DFT results

With HSE06 on r2SCAN geometries, we obtain for an In atom (bonded to 5 O; 2.95 Å from the defect) at interstitial H (charge +1; as a hydroxyl; nearest metals Zn at 2.4 Å, In at 2.6 Å, Zn at 2.6 Å, Zn at 2.8 Å and In at 2.9 Å) in low-density amorphous InGaZnO4 (5.24 g/cm³) (remark: such values missed their lab check, which had only other elements; a learned potential made the glass) a quadrupole coupling C_Q of ¹¹⁵In of 130 MHz.